DFT results

dissociation of adsorbed OSiO into adsorbed SiO and O on Mo(110)
functional: harmonic transition-state theory on r²SCAN+rVV10//rev-vdW-DF2
remark: the same calculation in rev-vdW-DF2 missed its lab check on barriers
lg(k_fwd/s⁻¹) at 200 °C: 10.7
lg(k_fwd/s⁻¹) at 300 °C: 11.1
lg(k_fwd/s⁻¹) at 400 °C: 11.4
log10 of the reverse rate constant in s⁻¹ at 300 °C, per site at unit coverages: 5.4

AlMe3 adsorbed on bare α-Al2O3(0001), undissociated, 0.73 molecules/nm²
functional: RPBE-D3//r²SCAN+rVV10
remark: not checked against measurements; at best metastable, as a reacted form is lower in r2SCAN+rVV10
binding energy relative to ½ Al2Me6(g) (negative = more stable than the free dimer): -3.01 eV

gas-phase dissociation (CF3)2C=CH2 → CF3CCH2 + CF3, parent molecule: hexafluoroisobutene
functional: ωB97M-V//ωB97X-D3(BJ)
remark: not checked against measurements
bond cleavage energy at 0 K: 4.61 eV

defect complex of an oxygen vacancy and an added hydrogen atom near the a-SiO2/a-InGaZnO4 heterointerface, z = 0.7 Å into amorphous InGaZnO4, with z = 0 at interface 2
functional: r2SCAN meta-GGA
remark: one site in one model; a lower structure may be missing; the passivant doesn't stay bonded at the defect; includes a wider rearrangement of the stack; its depth differs with its charge; not checked against measurements
energy of reaction for passivation, atoms referenced to H2 molecules, Fermi energy at midgap of a-InGaZnO4 (negative = exothermic): -1.54 eV